Calculations on a S vacancy in CuAlGeS4 in I-4 with r2SCAN with HSE06 band edges yield a (2+/0) charge transition level above the VBM of 0.62 eV and a (2+/0) charge transition level below the CBM of 2.35 eV.